Computed values

r2SCAN run on Y2Rh2In in #15 finished: ω_p = 2.78 eV, rms band velocity at the Fermi level = 3.22 ×10⁵ m/s, product of resistivity and mean free path = 22.7 ×10⁻¹⁶ Ω m², minimum plasma frequency = 2.13 eV, largest principal plasma frequency = 3.29 eV, resistivity–mean free path product along the best axis = 17.1 ×10⁻¹⁶ Ω m²
r2SCAN run on CaAg3Al2 in #191 finished: ω_p = 5.59 eV, rms band velocity at the Fermi level = 8.35 ×10⁵ m/s, product of resistivity and mean free path = 14.1 ×10⁻¹⁶ Ω m², minimum plasma frequency = 4.96 eV, largest principal plasma frequency = 6.68 eV, resistivity–mean free path product along the best axis = 11.3 ×10⁻¹⁶ Ω m²
r2SCAN run on Ba2YbAg5S6 in #12 finished: ω_p = 0.72 eV, rms band velocity at the Fermi level = 0.99 ×10⁵ m/s, product of resistivity and mean free path = 119 ×10⁻¹⁶ Ω m², minimum plasma frequency = 0.55 eV, largest principal plasma frequency = 0.96 eV, resistivity–mean free path product along the best axis = 65.1 ×10⁻¹⁶ Ω m²
r2SCAN run on MoRh in #123 finished: ω_p = 7.49 eV, rms band velocity at the Fermi level = 7.97 ×10⁵ m/s, product of resistivity and mean free path = 7.25 ×10⁻¹⁶ Ω m², minimum plasma frequency = 7.12 eV, largest principal plasma frequency = 7.68 eV, resistivity–mean free path product along the best axis = 6.99 ×10⁻¹⁶ Ω m²
r2SCAN run on NdAu2In4 in #62 finished: ω_p = 3.20 eV, rms band velocity at the Fermi level = 5.69 ×10⁵ m/s, product of resistivity and mean free path = 29.0 ×10⁻¹⁶ Ω m², minimum plasma frequency = 2.43 eV, largest principal plasma frequency = 4.20 eV, resistivity–mean free path product along the best axis = 16.9 ×10⁻¹⁶ Ω m²
r2SCAN run on Ta3Sb2S6 in #193 finished: ω_p = 2.58 eV, rms band velocity at the Fermi level = 4.23 ×10⁵ m/s, product of resistivity and mean free path = 33.3 ×10⁻¹⁶ Ω m², minimum plasma frequency = 2.49 eV, largest principal plasma frequency = 2.62 eV, resistivity–mean free path product along the best axis = 27.9 ×10⁻¹⁶ Ω m²
r2SCAN run on Pd3Se8 in #148 finished: ω_p = 2.85 eV, rms band velocity at the Fermi level = 3.34 ×10⁵ m/s, product of resistivity and mean free path = 23.4 ×10⁻¹⁶ Ω m², minimum plasma frequency = 2.76 eV, largest principal plasma frequency = 2.89 eV, resistivity–mean free path product along the best axis = 22.7 ×10⁻¹⁶ Ω m²
r2SCAN run on AgAu4Zn2 in #139 finished: ω_p = 6.47 eV, rms band velocity at the Fermi level = 9.93 ×10⁵ m/s, product of resistivity and mean free path = 13.0 ×10⁻¹⁶ Ω m², minimum plasma frequency = 6.42 eV, largest principal plasma frequency = 6.49 eV, resistivity–mean free path product along the best axis = 12.3 ×10⁻¹⁶ Ω m²
r2SCAN run on MgAl3 in #194 finished: ω_p = 8.66 eV, rms band velocity at the Fermi level = 11.6 ×10⁵ m/s, product of resistivity and mean free path = 7.97 ×10⁻¹⁶ Ω m², minimum plasma frequency = 8.37 eV, largest principal plasma frequency = 9.20 eV, resistivity–mean free path product along the best axis = 7.03 ×10⁻¹⁶ Ω m²
r2SCAN run on Ti8Zn in #139 finished: ω_p = 1.92 eV, rms band velocity at the Fermi level = 1.88 ×10⁵ m/s, product of resistivity and mean free path = 26.9 ×10⁻¹⁶ Ω m², minimum plasma frequency = 1.90 eV, largest principal plasma frequency = 1.93 eV, resistivity–mean free path product along the best axis = 26.9 ×10⁻¹⁶ Ω m²
r2SCAN run on Rh2Al8Si in #12 finished: ω_p = 4.44 eV, rms band velocity at the Fermi level = 7.16 ×10⁵ m/s, product of resistivity and mean free path = 19.6 ×10⁻¹⁶ Ω m², minimum plasma frequency = 4.14 eV, largest principal plasma frequency = 4.84 eV, resistivity–mean free path product along the best axis = 16.8 ×10⁻¹⁶ Ω m²
r2SCAN run on Mg4AgIn3 in #123 finished: ω_p = 8.09 eV, rms band velocity at the Fermi level = 12.3 ×10⁵ m/s, product of resistivity and mean free path = 9.80 ×10⁻¹⁶ Ω m², minimum plasma frequency = 7.22 eV, largest principal plasma frequency = 8.50 eV, resistivity–mean free path product along the best axis = 9.15 ×10⁻¹⁶ Ω m²
r2SCAN run on Sr2Pt2Ge in #15 finished: ω_p = 2.76 eV, rms band velocity at the Fermi level = 3.84 ×10⁵ m/s, product of resistivity and mean free path = 27.0 ×10⁻¹⁶ Ω m², minimum plasma frequency = 1.85 eV, largest principal plasma frequency = 3.96 eV, resistivity–mean free path product along the best axis = 14.4 ×10⁻¹⁶ Ω m²
r2SCAN+rVV10 run on BaCaNi in #11 finished: ω_p = 1.88 eV, rms band velocity at the Fermi level = 2.89 ×10⁵ m/s, product of resistivity and mean free path = 44.4 ×10⁻¹⁶ Ω m², minimum plasma frequency = 1.76 eV, largest principal plasma frequency = 2.02 eV, resistivity–mean free path product along the best axis = 38.5 ×10⁻¹⁶ Ω m²
r2SCAN run on Ta2Nb3B6 in Cmmm finished: ω_p = 5.01 eV, rms band velocity at the Fermi level = 6.57 ×10⁵ m/s, product of resistivity and mean free path = 13.3 ×10⁻¹⁶ Ω m², minimum plasma frequency = 4.69 eV, largest principal plasma frequency = 5.27 eV, resistivity–mean free path product along the best axis = 12.1 ×10⁻¹⁶ Ω m²
r2SCAN run on Hf3ZrNi2 in Cmcm finished: ω_p = 2.11 eV, rms band velocity at the Fermi level = 2.09 ×10⁵ m/s, product of resistivity and mean free path = 25.3 ×10⁻¹⁶ Ω m², minimum plasma frequency = 1.85 eV, largest principal plasma frequency = 2.28 eV, resistivity–mean free path product along the best axis = 23.3 ×10⁻¹⁶ Ω m²
r2SCAN run on Ca5Sn4 in C2/m finished: ω_p = 1.68 eV, rms band velocity at the Fermi level = 3.25 ×10⁵ m/s, product of resistivity and mean free path = 66.3 ×10⁻¹⁶ Ω m², minimum plasma frequency = 0.96 eV, largest principal plasma frequency = 2.16 eV, resistivity–mean free path product along the best axis = 44.4 ×10⁻¹⁶ Ω m²
r2SCAN run on ordered Sc3Te0.5Se1.5 in #11 finished: ω_p = 1.67 eV, rms band velocity at the Fermi level = 2.28 ×10⁵ m/s, product of resistivity and mean free path = 42.8 ×10⁻¹⁶ Ω m², minimum plasma frequency = 1.57 eV, largest principal plasma frequency = 1.86 eV, resistivity–mean free path product along the best axis = 37.1 ×10⁻¹⁶ Ω m²
r2SCAN run on LuNiGe in Pnma finished: ω_p = 3.80 eV, rms band velocity at the Fermi level = 4.51 ×10⁵ m/s, product of resistivity and mean free path = 16.2 ×10⁻¹⁶ Ω m², minimum plasma frequency = 3.25 eV, largest principal plasma frequency = 4.63 eV, resistivity–mean free path product along the best axis = 10.5 ×10⁻¹⁶ Ω m²
r2SCAN run on HfZr6Zn in Pm-3 finished: ω_p = 3.08 eV, rms band velocity at the Fermi level = 2.42 ×10⁵ m/s, product of resistivity and mean free path = 13.4 ×10⁻¹⁶ Ω m²
r2SCAN run on V2Pd8Ge in Immm finished: ω_p = 2.56 eV, rms band velocity at the Fermi level = 2.36 ×10⁵ m/s, product of resistivity and mean free path = 20.2 ×10⁻¹⁶ Ω m², minimum plasma frequency = 1.62 eV, largest principal plasma frequency = 3.51 eV, resistivity–mean free path product along the best axis = 13.0 ×10⁻¹⁶ Ω m²
r2SCAN run on HoNi5Ge3 in #62 finished: ω_p = 2.69 eV, rms band velocity at the Fermi level = 2.98 ×10⁵ m/s, product of resistivity and mean free path = 21.5 ×10⁻¹⁶ Ω m², minimum plasma frequency = 1.92 eV, largest principal plasma frequency = 3.63 eV, resistivity–mean free path product along the best axis = 12.3 ×10⁻¹⁶ Ω m²
r2SCAN run on Sr3Au3Ga8 in #12 finished: ω_p = 3.65 eV, rms band velocity at the Fermi level = 5.94 ×10⁵ m/s, product of resistivity and mean free path = 23.2 ×10⁻¹⁶ Ω m², minimum plasma frequency = 3.09 eV, largest principal plasma frequency = 4.49 eV, resistivity–mean free path product along the best axis = 15.4 ×10⁻¹⁶ Ω m²
r2SCAN run on MgNiRh4Ga2 in P4/mmm finished: ω_p = 4.05 eV, rms band velocity at the Fermi level = 5.69 ×10⁵ m/s, product of resistivity and mean free path = 21.4 ×10⁻¹⁶ Ω m², minimum plasma frequency = 3.75 eV, largest principal plasma frequency = 4.19 eV, resistivity–mean free path product along the best axis = 20.1 ×10⁻¹⁶ Ω m²
r2SCAN run on Mg3RhAu2 in P4/mmm finished: ω_p = 6.56 eV, rms band velocity at the Fermi level = 9.77 ×10⁵ m/s, product of resistivity and mean free path = 11.7 ×10⁻¹⁶ Ω m², minimum plasma frequency = 6.24 eV, largest principal plasma frequency = 7.17 eV, resistivity–mean free path product along the best axis = 10.0 ×10⁻¹⁶ Ω m²
r2SCAN run on ZrV3C in #62 finished: ω_p = 2.99 eV, rms band velocity at the Fermi level = 2.28 ×10⁵ m/s, product of resistivity and mean free path = 13.6 ×10⁻¹⁶ Ω m², minimum plasma frequency = 1.95 eV, largest principal plasma frequency = 3.96 eV, resistivity–mean free path product along the best axis = 7.97 ×10⁻¹⁶ Ω m²
r2SCAN run on Hf3Fe2In3 in #189 finished: ω_p = 3.24 eV, rms band velocity at the Fermi level = 4.53 ×10⁵ m/s, product of resistivity and mean free path = 22.8 ×10⁻¹⁶ Ω m², minimum plasma frequency = 2.35 eV, largest principal plasma frequency = 4.51 eV, resistivity–mean free path product along the best axis = 12.2 ×10⁻¹⁶ Ω m²
r2SCAN run on CeRhIn5 in P4/mmm finished: ω_p = 3.65 eV, rms band velocity at the Fermi level = 4.97 ×10⁵ m/s, product of resistivity and mean free path = 20.7 ×10⁻¹⁶ Ω m², minimum plasma frequency = 2.57 eV, largest principal plasma frequency = 4.08 eV, resistivity–mean free path product along the best axis = 17.1 ×10⁻¹⁶ Ω m²
r2SCAN run on Hf2CTe in R3m finished: ω_p = 3.03 eV, rms band velocity at the Fermi level = 6.05 ×10⁵ m/s, product of resistivity and mean free path = 32.8 ×10⁻¹⁶ Ω m², minimum plasma frequency = 2.59 eV, largest principal plasma frequency = 3.23 eV, resistivity–mean free path product along the best axis = 28.8 ×10⁻¹⁶ Ω m²
r2SCAN+rVV10 run on Li4Ba2TlBi3 in #115 finished: ω_p = 2.90 eV, rms band velocity at the Fermi level = 4.97 ×10⁵ m/s, product of resistivity and mean free path = 32.4 ×10⁻¹⁶ Ω m², minimum plasma frequency = 1.10 eV, largest principal plasma frequency = 3.46 eV, resistivity–mean free path product along the best axis = 23.4 ×10⁻¹⁶ Ω m²
r2SCAN run on MoMn2 in #194 finished: ω_p = 1.73 eV, rms band velocity at the Fermi level = 1.42 ×10⁵ m/s, product of resistivity and mean free path = 25.7 ×10⁻¹⁶ Ω m², minimum plasma frequency = 1.47 eV, largest principal plasma frequency = 2.17 eV, resistivity–mean free path product along the best axis = 17.0 ×10⁻¹⁶ Ω m²
r2SCAN run on Sr2Ag3Zn in Fmmm finished: ω_p = 4.85 eV, rms band velocity at the Fermi level = 6.77 ×10⁵ m/s, product of resistivity and mean free path = 15.3 ×10⁻¹⁶ Ω m², minimum plasma frequency = 4.21 eV, largest principal plasma frequency = 5.23 eV, resistivity–mean free path product along the best axis = 13.2 ×10⁻¹⁶ Ω m²